DFT results

DD-RSH-CAM predicts that Zr replacing Al (ZrAl) in cubic InAl3P4 (P-43m) (an ordered alloy) (remark: a further charge may be stable; this method missed its lab check) has a most positive thermodynamically stable charge state of 1 e and a lowest stable defect charge state of 0.00 e.
r2SCAN+rVV10 gives the band of the Si-O stretch of O bonded to Hf and Si (mixed with the Hf-O stretch of O bonded to Hf and Si; one mode per cell) at the reacting site before the step Hf-O-H* + ZnEt2 → Hf-O-ZnEt* + C2H6 (earlier: HfCl4 binds at O-H and loses Cl as HCl, then H2O replaces the grafted group's Cl with OH, releasing HCl (three times)) on Q³ α-cristobalite SiO2(101) surface (4.9 SiOH nm⁻²) (1.6 nm² cell) (remark: such values missed their lab check in r2SCAN+rVV10) a wave number (harmonic) of 1052 cm⁻¹ and a vibrational wavenumber in the harmonic approximation with hydrogen exchanged for deuterium of 1046 cm⁻¹.
DD-PBE0 on HSE06 geometries gives Ta replacing Hf next to Y replacing Hf (TaHf–YHf) in orthorhombic hafnium oxide (Pca2_1) (charge -1, spin 1/2, about C1 symmetry, nucleus: Ta with 7 O at 1.95 to 2.29 Å, part of the defect and with the most spin) (remark: the electron may be partly the host's own) a N↑ − N↓ in the atom's Voronoi cell of 0.701 electrons.
rev-vdW-DF2 predicts that the reaction CoH(PF3)4* → CoH(PF3)3* + PF3* on Co/Si-terminated CoSi(100) precovered with 5.1 CH3 per nm² (1.56 nm² cell) (remark: this method missed its lab check on clean surfaces' barriers; only an estimate, as no saddle converged) has a saddle-point energy with respect to the gaseous reactant of 0.88 eV.
DD-PBE0 on HSE06 geometries gives C replacing N next to Ti replacing Al (CN–TiAl) in aluminum nitride (charge -1, spin 1/2, about Cs symmetry, nucleus: C with 3 Al at 1.89 to 1.92 Å and 1 Ti at 1.93 Å, part of the defect, 1.93 Å from the atom with the most spin) a carbon-13 contact hyperfine coupling of -11.8 MHz, a dipolar ¹³C hyperfine coupling constant T (A∥ = a_iso + 2T) of 1.34 MHz and a N↑ − N↓ in the atom's Voronoi cell of -0.020 electrons.
HSE predicts that Ta replacing Zr (TaZr) in baddeleyite (zirconia) (charge 0, spin 1/2, about C1 symmetry, nucleus: O with 1 Ta at 2.05 Å and 2 Zr at 2.05 to 2.17 Å, 2.05 Å from the atom with the most spin) has an a_iso(¹⁷O) of 3.69 MHz, an A_dip(¹⁷O) (A∥ = A_iso + 2A_dip) of -2.59 MHz, a ¹⁷O quadrupolar coupling constant CQ of -1.38 MHz, an EFG asymmetry (Vxx − Vyy)/Vzz of 0.75, a N↑ − N↓ in the atom's Voronoi cell of 0.030 electrons and a site-projected net spin of s character (PAW sphere) of -0.001 electrons.
PBEsol on HSE06 geometries gives As replacing N next to Mn replacing Ga (AsN–MnGa) in gallium nitride (charge 0, spin 2, about C3v symmetry, nucleus: Mn with 3 N at 1.99 to 2.00 Å and 1 As at 2.31 Å, part of the defect and with the most spin) (remark: not checked against measurements) a manganese-55 quadrupolar coupling constant of 117 MHz.
r2SCAN+rVV10 predicts that ZrO2:(La,Ta) in the polar Pca2₁ phase, on 6.25% and 6.25% of cation sites respectively ((001) film at 0% biaxial strain, one quasi-random Zr28La2Ta2O64 cell, uniform polarization reversal with the polar and spacer layers swapping roles) (remark: this method missed its lab check; real films switch at far lower fields) has an intrinsic coercive field from the maximum slope of the switching path, forward of 7.3 MV/cm and an intrinsic coercive field for backward switching, from the steepest slope of the energy path of 7.8 MV/cm.
ωB97M-V//ωB97X-D3(BJ) gives the gas-phase dissociative electron attachment e⁻ + TeMe(NEt2) → TeMe⁻ + NEt2 (remark: not checked against measurements) a reaction threshold energy from thermochemistry at 0 K of 0.01 eV.
r2SCAN+rVV10//rev-vdW-DF2 predicts that the surface reaction HCOOH(ads) → HCOO(ads) + H(ads) on Ru(10-15) precovered with 1.8 ethylcyclopentadienyl groups per nm² (1.69 nm² cell) (remark: the same calculation in rev-vdW-DF2 missed its lab check on clean surfaces' barriers; an adsorbed state may be short-lived) has a forward barrier Ea,fwd, referenced to the adsorbed reactant of 0.56 eV.
LAK on r2SCAN geometries gives an H atom (neighbours Ga at 1.77 Å (which has 4 O), Ga at 1.77 Å (4 O); nearest O at 2.48 and 2.53 Å) at an O vacancy holding two H (charge +2; as one H on metal and a hydroxyl; the missing O was bonded to 3 Ga; nearest metals Ga at 1.8 Å, Ga at 1.8 Å, Ga at 2.3 Å, Ga at 2.9 Å and Ga at 3.3 Å) in amorphous Ga2O3 (remark: such values missed their lab check, which had only other elements; a learned potential made the glass) a ²H quadrupolar coupling constant (C_Q) of 0.066 MHz and an electric-field-gradient (EFG) asymmetry η of 0.39.
PBE0-D3(BJ)/SMD//B3LYP-D4 with no outer waters and a literature proton hydration energy predicts that the acid dissociation [Fe(NO3)(H2O)5]⁺ ⇌ [Fe(NO3)(OH)(H2O)4] + H⁺ in water (ligand, in any protonation state: nitrate) (remark: the same calculation in ωB97M-V/SMD missed its lab check; the method's mean absolute error on like measurements is 4.1 log units) has a negative base-10 logarithm of the acid dissociation constant at 25 °C of 10.3.
r2SCAN+rVV10//rev-vdW-DF2 predicts that the surface step Ir(COD)* → Ir(cyclo[CH2CH2CHCHCH2CHCHCH])* + H* on Ir(100) (cod: 1,5-cyclooctadiene) (remark: the same calculation in rev-vdW-DF2 missed its lab check) has a forward barrier Ea,fwd, referenced to the adsorbed reactant of 0.98 eV.
GGA-PBEsol gives the band of the Si-H stretch of SiH bonded to three Si (one mode per cell) at the reacting site before the step H* + H* → H2(g) (at neighbouring atoms of two dimers in one row (Si-H and Sn-H)) on H-capped (001) face of silicon with 2×1 periodicity (2.4 nm² cell) a mean bond distance of the stretching bonds of 1.506 Å.
HSE gives a vacancy of O in rutile SnO2 (P42/mnm) (net spin 0 μB at charge +2 and 1 μB at charge +1) a (2+/+) level relative to the valence band maximum of 2.42 eV and a (2+/+) level's depth below the conduction band minimum of 0.44 eV.
ωB97M-V/SMD//B3LYP-D4 gives the aqueous cleavage of the B-O bond of B(OH)F-OSi(OH)3 (a cluster model of borosilicate glass) by water (helped by H3PO4) (3 further explicit waters, etchant at 1 mol/L, associative path) (remark: this method missed its lab check) a G_rel of the 3rd TS (H transfer, T = 25 °C, zero at separated reactants) of 35.8 kJ mol⁻¹ and a free energy of adduct intermediate IM3 with respect to the isolated reactants at 25 °C of 25.1 kJ mol⁻¹.
LAK on r2SCAN geometries gives a Ga atom (neighbours O at 1.86, 1.89, 1.93 and 2.17 Å; H at 1.65 Å; nearest metal Ga at 3.16 Å; 1.65 Å from the defect) at an O vacancy holding one H (charge 0; as H on metal; the missing O was bonded to 2 In and 2 Ga; nearest metals Ga at 2.0 Å, Ga at 2.0 Å, In at 2.5 Å, In at 2.5 Å and In at 3.5 Å) in amorphous In-Ga-Zn-O (In:Ga:Zn = 2:3:1) (remark: not checked against measurements; a learned potential made the glass; the isotropic part lacks core polarization; this form is never the stable one in HSE06) a ⁶⁹Ga Fermi-contact hyperfine constant of 290 MHz, a smallest-magnitude principal value of the ⁶⁹Ga hyperfine tensor of 276 MHz, a ⁶⁹Ga hyperfine principal value (intermediate in magnitude) of 277 MHz and a gallium-69 principal hyperfine parameter A of largest magnitude of 318 MHz.
ωB97M-V/SMD//B3LYP-D4 predicts that the splitting of the silicon model compound SiH(SiH3)2-SiH3 at the Si-Si bond by the F⁻ anion in water (4 further explicit waters, etchant at 1 mol/L, associative path) (remark: this method missed its lab check) has an electronic energy of the post-reaction complex with respect to the separated reactants of -72.3 kJ mol⁻¹.
rev-vdW-DF2//r2SCAN+rVV10 predicts that the reaction Hf(OH)2* + 2 F* → Hf vacancy + HfF2(OH)2(g) at a top Hf atom (originally bonded to 6 F) on HfF4(100) (1.52 nm² cell) (remark: not checked against measurements) has a desorption energy of the etching product of 3.24 eV.
GGA-PBEsol gives Hf0.5Zr0.5O2 (polar orthorhombic Pca2₁) doped with Ca on 6.25% of the cation sublattice and charge-balanced by vacancies on 3.12% of O sites ((001) film at 0% biaxial strain, one quasi-random Hf15Zr15Ca2O62 cell, uniform polarization reversal through the tetragonal structure) (remark: not checked against measurements) a transition-state energy for polarization switching, relative to the initial polar state of 42.8 meV per formula unit, an energy difference between the reversed and initial states at fixed dopant positions of 36.3 meV per formula unit and a spontaneous polarisation along c, taken as half the switched charge of 43.9 μC/cm2.
r2SCAN+rVV10 predicts that the reaction Ge-Se + H2O → Ge-OH + H-Se of one molecule with one Ge-Se bond in amorphous GeSe2 (at one 2.41 Å bond picked for a low transition state, with the attacked Ge bonded to 4 Se, and the leaving Se to 2 Ge at an angle of 108° to the bond) (remark: not checked against measurements; a learned potential made the glass) has an energy of the pre-reaction complex relative to the gas-phase molecule and the bare glass of -0.46 eV.
r²SCAN predicts that a free-standing 0.82 nm diameter [10-10] nanowire of TaSi2 (P6222) (30 atoms per repeat, as Ta10Si20) (remark: not checked against measurements) has a per-atom excess energy E_exc vs. bulk (0 K) of 0.954 eV per atom and an excess energy normalized by the nominal surface area at 0 K of 2.16 J m⁻².
HISS gives O interstitial near the amorphous SiO2/amorphous InGaZnO4 interface (1.2 Å into the amorphous InGaZnO4 from interface 1, bonded to 1 In + 1 O at charge +2, bonded to 2 Ga + 1 In at charge -2, Fermi level at the VBM of amorphous InGaZnO4, against O2 molecules) (remark: one site in one model; not converged with the cell's size; not checked against measurements) a defect formation energy in charge state -2 of 6.01 eV.
RPBE//rev-vdW-DF2 predicts that surface-bound SiFI3 on (210)-oriented HfSi (silicon termination, axial lengths b < c < a) (remark: the same calculation in rev-vdW-DF2 missed its lab check on binding energies; an adsorbate has partly split; some starts fell apart, so it may be short-lived) has a free energy of adsorption with harmonic vibrational contributions at 200 °C and 10 Pa of -0.07 eV, a free energy of adsorption with harmonic vibrational contributions at 300 °C and 10 Pa of 0.18 eV and a free energy of adsorption with harmonic vibrational contributions at 400 °C and 10 Pa of 0.43 eV.